Pd2CrSe6 [C2/m] by r²SCAN+rVV10 → energy of exfoliation 23.7 meV/Å², energy per atom required to isolate a layer from the bulk 93 meV atom⁻¹, exfoliation energy of the unrelaxed monolayer 30.4 meV/Å², E_exf (lower-energy stacking) 30.7 meV/Å², density of states D(EF) of the free-standing layer 0.29 per eV per atom
CoSb2O3Cl2 [P-1] by r²SCAN+U+rVV10 → energy of exfoliation 17.1 meV/Å², energy per atom required to isolate a layer from the bulk 44 meV atom⁻¹, monolayer ionization potential 6.61 eV, single-layer electron affinity 3.34 eV
orthorhombic GaCrSe3 [No. 36] by r²SCAN+rVV10 → energy of exfoliation 18.9 meV/Å², energy per atom required to isolate a layer from the bulk 44 meV atom⁻¹, monolayer ionization potential 5.97 eV, single-layer electron affinity 4.73 eV
triclinic CaSn2F6 [No. 2] by r²SCAN+rVV10 → energy of exfoliation 21.4 meV/Å², energy per atom required to isolate a layer from the bulk 37 meV atom⁻¹, exfoliation energy of the unrelaxed monolayer 25.8 meV/Å²
monoclinic BiAsSe [No. 12] by r²SCAN+rVV10 → energy of exfoliation 28.5 meV/Å², energy per atom required to isolate a layer from the bulk 78 meV atom⁻¹, work function of the layer 4.81 eV, single-layer thickness (outermost atoms, center to center) 7.16 Å, interlayer d-spacing of the bulk 10.10 Å
MgAl2S4 [R-3m] by r²SCAN+rVV10 → energy of exfoliation 15.1 meV/Å², energy per atom required to isolate a layer from the bulk 25 meV atom⁻¹, monolayer ionization potential 5.60 eV, single-layer electron affinity 3.07 eV
CeBiOS2 [P4/nmm] by r²SCAN+rVV10 → energy of exfoliation 40.4 meV/Å², energy per atom required to isolate a layer from the bulk 64 meV atom⁻¹, density of states D(EF) of the free-standing layer 0.63 per eV per atom, work function of the layer 3.40 eV, net magnetisation M of the isolated layer 0.85 μB per formula unit
rhombohedral Ba2RhGe [No. 160] by r²SCAN+rVV10 → energy of exfoliation 34.9 meV/Å², energy per atom required to isolate a layer from the bulk 144 meV atom⁻¹, density of states D(EF) of the free-standing layer 0.81 per eV per atom, work function of the layer 2.63 eV, net magnetisation M of the isolated layer 0.60 μB per formula unit